* orthorhombic Ti2MoAl3 (Cmmm): r2SCAN meta-GGA phonon-limited resistivity at 300 K 22.0 μΩ cm
* cubic RhNiP (F-43m): DFT (PBEsol) phonon-limited resistivity at 300 K 10.4 μΩ cm
* hexagonal Zr3Cu4Si2 (P-62m), on the lattice of Zr3Cu4Ge2: r2SCAN meta-GGA (remark: doubtful) phonon-limited resistivity at 300 K 84.6 μΩ cm
* Co2HfSi2 (I4/mmm), +1.5% biaxial strain in the (100) plane: DFT (PBEsol) phonon-limited resistivity at 300 K 13.0 μΩ cm
* monoclinic Ti4CN2O (P2/m): r2SCAN meta-GGA phonon-limited resistivity at 300 K 20.9 μΩ cm
* orthorhombic Ti3Ga (Pmmn): r2SCAN meta-GGA phonon-limited resistivity at 300 K 67.4 μΩ cm
* hexagonal Ti4AlSiC2 (P-6m2): DFT (PBEsol) phonon-limited resistivity at 300 K 18.4 μΩ cm
* tetragonal V2AuCu (P4mm): DFT (PBEsol) phonon-limited resistivity at 300 K 67.4 μΩ cm
* hexagonal YAu2Al3 (P6/mmm): r2SCAN meta-GGA phonon-limited resistivity at 300 K 14.8 μΩ cm
* L10 PdCd: r2SCAN meta-GGA phonon-limited resistivity at 300 K 3.3 μΩ cm
* orthorhombic MgAgPdAu (Pmmm): r2SCAN meta-GGA phonon-limited resistivity at 300 K 4.0 μΩ cm
* TiZr2Pt (Ama2): DFT (PBEsol) phonon-limited resistivity at 300 K 75.2 μΩ cm